DFT results

formula & symmetry & case & functional & remark & result \\
\hline
hydroxylated wz-ZnO(0001) with 5.6 bridging OH per nm² & - & reaction O-Sn(iPr)(NMe2)2* + H2O → O-Sn(iPr)(NMe2)(OH)* + HNMe2 (co-reactant's ligand exchange; following O-H* + Sn(iPr)(NMe2)3 → O-Sn(iPr)(NMe2)2* + HNMe2; the grafted Sn is bonded to one O and one OH of the surface), surface cell area 1.08 nm² & r²SCAN+rVV10 & this method missed its lab check on barriers; a higher saddle may lie on the way; a lower path may exist; the barrier may be largely the molecule's release from another site; the polar slab has an unscreened field & transition-state energy relative to the adsorbed state 1.13 eV; apparent activation energy (TS relative to the separated reactants) -0.06 eV; backward barrier from the adsorbed products 0.98 eV \\
Aurivillius-phase SrBi2Ta2O9 & Cmc21 & As_Ta & r²SCAN with HSE06 band edges + a polaron self-interaction correction & - & ZPL energy for electron capture by the +1 charge state 2.99 eV; Franck–Condon shift for electron capture at charge +1 1.11 eV; avg. phonon energy (e⁻ capture at q = +1) 55 meV; lower limit of the Huang-Rhys parameter for electron capture at q = +1 20.1; classical electron capture barrier ΔEb (initial charge +1) 0.79 eV; free-to-bound emission linewidth at 300 K (electron capture in charge state +1) 0.66 eV \\
theta-Al2O3 & C2/m & Hf on Al's site next to a vacancy of Al, charge -1, spin 1/2, on the Al site with 4 O at a mean 1.77 Å and the Al site with 6 O at a mean 1.93 Å, about Cs symmetry, nucleus: Al with 4 O at 1.75 to 1.79 Å, 4.33 Å from the atom with the most spin, mean of 2 alike & HSE06 & the isotropic part lacks core polarization & smallest-magnitude principal value of the ²⁷Al hyperfine tensor 0.39 MHz; intermediate-magnitude principal component of A(²⁷Al) 0.44 MHz; ²⁷Al principal hyperfine constant Aii (largest in magnitude) 1.49 MHz \\
zinc-blende AlAs & F-43m & Mn on Al's site, in its lowest form at each charge & r²SCAN & not checked against measurements & lowest principal elastic dipole moment at charge 0 (positive sign: defect expands the lattice) -2.3 eV; intermediate eigenvalue of the elastic dipole tensor in charge state 0 (positive for lattice expansion) 2.5 eV; elastic dipole tensor, max. principal value (q = 0, > 0 for expansion) 2.5 eV \\